First-principles data

compound  symmetry  system  method  remark  energy of substitution [eV]
Zr5Te4  I4/m  N_{Te}, 1 in 12  MACE-MPA-0 (machine-learned potential)  -  0.48
kesterite-type ZnCu2GeTe4  -  Pt_{Zn}, 1 in 4  r2SCAN+rVV10  -  1.09
InAg3Au  R3m  Mg_{In}, 1 in 7  DFT (PBEsol)  doubtful  -0.77
Mg9Si5  P63/m  Pb_{Si} (site 3 of 3), 1 in 10  rMS-RPBEl  -  0.20
RuVTa6  I4/mmm  W_{V}, 1 in 4  DFT (PBEsol)  -  -0.22
ScSbO4  I41md  Sn_{Sb}, 1 in 4  DFT (PBEsol)  -  0.96
Ga2Ni4La3  C2/m  Al_{Ga}, 1 in 6  r2SCAN+SOC  -  0.13
TaNb5C6  R32  S substituting for C (site 3 of 3), 1 in 12  SevenNet-0 (machine-learned potential)  -  -0.07
Cu3PS2Se2  Pmn21  Sb_{Se} (site 1 of 2), 1 in 8  SevenNet-l3i5 (machine-learned potential)  -  0.58
BiAuMgTe3  P21/m  Cd_{Mg}, 1 in 4  DFT-LDA  doubtful: it includes the strain energy of another functional's geometry  1.25
Pb4SeTe3  Pm  Sb substituting for Pb (site 3 of 4), 1 in 16  HSE06 hybrid DFT  -  1.38
AlPtLu  Pnma  Zr_{Lu}, 1 in 8  r2SCAN meta-GGA  -  0.50
Nb3HfC4  Cmmm  Ti_{Nb} (site 1 of 2), 1 in 12  MACE-MPA-0 (machine-learned potential)  -  -0.67
ZrLaTe3  C2/m  Ti_{Zr}, 1 in 6  r2SCAN+D3(BJ)-ATM  doubtful: it includes the strain energy of another functional's geometry  0.27
Ag3MgCa2  P-3m1  Ta_{Ca} (site 2 of 3), 1 in 12  r2SCAN meta-GGA  -  2.33
U2N2Te  I4/mmm  C_{N}, 1 in 10  MACE-MPA-0 (machine-learned potential)  -  2.53